- tetragonal tungsten(VI) oxytetrabromide (space group I4), ε_biax = -1.5% in the (001) plane: r²SCAN+rVV10 volume 26 Å3/atom
- trigonal PbZn2S3 (space group P3m1): HSE06 hybrid DFT volume 24 Å3/atom
- hexagonal Na3LiAl4C4 (space group P-6m2): DFT (PBEsol) volume 15 Å3/atom
- tetragonal Li8Cu (space group I4/mmm), ε_biax = -2% in the (100) plane: DFT (PBEsol) volume 17 Å3/atom
- SnGeO4 (space group I-4): DFT (PBEsol) volume 19 Å3/atom
- tetragonal NbSiSe (space group P4/nmm): r²SCAN+rVV10 volume 18 Å3/atom
- CoNi5 (space group P4/mmm), +1% biaxial strain in the (001) plane: DFT (PBEsol) volume 10 Å3/atom
- orthorhombic Sc6IrCo5 (space group Cmmm): r2SCAN meta-GGA (remark: doubtful) volume 16 Å3/atom